Simulation summary

r2SCAN+D3(BJ) run on orthorhombic MgZn2S2Se (space group Imm2) finished: volume = 21.3 Å³/atom
HSE06 run on triclinic Hf5ZrC3O2 (space group P1) finished: volume = 13.3 Å³/atom
SevenNet-0 (machine-learned potential) run on monoclinic Sc4FeCoSi2Ge2 (space group Cm) finished: volume = 16.6 Å³/atom
HSE06 run on cubic BaPbAlBiO6 (space group F-43m) finished: volume = 13.0 Å³/atom
r2SCAN run on Nb2WSiGe5 (space group C2) finished: volume = 15.5 Å³/atom
r2SCAN run on hexagonal La2Cu2GeSn (space group P-6m2) finished: volume = 23.6 Å³/atom
PBEsol run on XA-type Fe2CoSi finished: volume = 10.6 Å³/atom
r2SCAN run on tetragonal CsRh2As2 (space group I4/mmm) finished: volume = 24.0 Å³/atom